Calculated properties

crystal	symmetry	system	functional	remark	result
TaPd<sub>2</sub>	#71	Pb<sub>Pd</sub>, 1 in 18	DFT-PBEsol	-	density of electronic states g(E) within roughly 0.4 eV on either side of the Fermi level 0.532 states/eV per atom
Ru<sub>5</sub>CoAl<sub>6</sub>	#123	V<sub>Ru</sub><sup>0</sup> (site 3 of 3), 24-atom cell	DFT-r2SCAN	-	mean outward relaxation of the nearest neighbours around the defect 0.000 Å; maximum displacement of a host atom from its unrelaxed position 0.042 Å
Ca<sub>5</sub>In	#123	Mg<sub>In</sub>, 1 in 4	DFT-PBEsol	-	substitutional energy 0.8 eV
Mg<sub>4</sub>Cu<sub>5</sub>Zn	#123	(110)-oriented surface, 4.4 Å film	DFT-HSE06	doubtful	density of electronic states g(E) within roughly 0.2 eV on either side of the Fermi level 0.372 states/eV per atom
YPtAs	#194	Hf<sub>Y</sub> (site 1 of 2), 1 in 12	MS-B86bl	doubtful: it includes the strain energy of another functional's geometry	substitutional energy 1.8 eV
Mg<sub>2</sub>LaZn<sub>2</sub>	#139	-	DFT-PBEsol	-	softest optical mode frequency at q = 0 (negative if unstable) 95.31 cm-1
Ni2In3	P-3m1	Ta substituting for In (6-fold site), 1 in 18	DFT-PBEsol	doubtful	substitutional energy 0.8 eV
Zr<sub>3</sub>Au	#123	(110)-oriented surface, 11.3 Å film	MS-B86bl	doubtful: it includes the strain energy of another functional's geometry	γ<sub>surf</sub> 1.6 J/m2
LiNi<sub>2</sub>Si	#225	(110)-oriented surface, 3.9 Å film	DFT-HSE06	doubtful: it includes the strain energy of another functional's geometry	γ<sub>surf</sub> 1.1 J/m2
CdAt<sub>2</sub>	-	V<sub>Cd</sub><sup>0</sup> in a sheet, 36-atom cell	DFT-r2SCAN	-	WF 6.1 eV
GaAlB<sub>2</sub>As<sub>4</sub>	#38	-	WC	-	calculated widest gap in the density of states around E<sub>F</sub> 0.636 eV; calculated gap between the highest occupied and lowest unoccupied levels 0.636 eV
Ni₂TmP₂	I4/mmm, No. 139	(1 0 0)-oriented surface, 3.8 Å thick film	vdW-DF-cx+U+SOC	doubtful: it includes the strain energy of another functional's geometry	γ<sub>surf</sub> 1.6 J/m2
ScIrCoB<sub>2</sub>	#119	V<sub>Sc</sub><sup>0</sup>, 25-atom cell, from the pure elements	DFT-HSE06	doubtful: it includes the strain energy of another functional's geometry	E<sub>form</sub> 4.8 eV
Sn<sub>2</sub>SiTe<sub>2</sub>SeS	#8	-	DFT-r2SCAN	-	hole conductivity effective mass (directional harmonic mean) 0.177 mₑ
CaB2C2	I4/mcm	(100) surface, 10.7 Å film	GAM	-	γ<sub>surf</sub> 1.9 J/m2
Ti<sub>2</sub>AlC	#160	vanadium at the Ti position (site 1 of 2), 1 in 14	DFT-PBEsol	-	substitutional energy 0.4 eV
Nb<sub>2</sub>CuC	#194	V<sub>C</sub><sup>0</sup>, 32-atom cell, from the pure elements	DFT-r2SCAN	-	E<sub>form</sub> 2.5 eV
In<sub>2</sub>Ga<sub>5</sub>As<sub>5</sub>Sb<sub>2</sub>	#8	Fe<sub>Ga</sub> (site 5 of 5), 1 in 15	DFT-r2SCAN	-	unit-cell parameter a 7.245 Å; b-axis length 4.175 Å; c lattice constant 24.19 Å; mean dopant-site bond length (CN = 4) 2.562 Å; relative change in mean atomic volume -0.497 %
BaPd3Ge	Imma	Ga substituting for Ge, 1 in 6	r²SCAN+rVV10	-	density of electronic states g(E) within roughly 0.4 eV on either side of the Fermi level 0.370 states/eV per atom
RbAgO<sub>2</sub>	#63	(100)-oriented surface, 11.6 Å film	DFT (LDA)	-	valence band maximum below the vacuum level 4.2 eV
Rb<sub>6</sub>Zr<sub>3</sub>S<sub>2</sub>F<sub>16</sub>	#1	close pair	r²SCANh	-	calculated widest gap in the density of states around E<sub>F</sub> 3.769 eV; calculated gap between the highest occupied and lowest unoccupied levels 3.769 eV
TaNb<sub>11</sub>	#71	-	DFT-PBEsol	-	density of electronic states g(E) within roughly 0.4 eV on either side of the Fermi level 1.398 states/eV per atom
Ag4HgGe2S7	Cc	Mn substituting for Ag (site 2 of 4), 1 in 8	PBE0	-	calculated gap between the highest occupied and lowest unoccupied levels 1.010 eV; net μ<sub>spin</sub> per cell 4 μ_B; largest atomic spin magnetic moment 4.399 μ_B
5H-CaAlSi	P-6m2	Ge substituting for Si (site 3 of 3), 1 in 20	MACE-MPA-0 (machine-learned potential)	-	substitutional energy -0.2 eV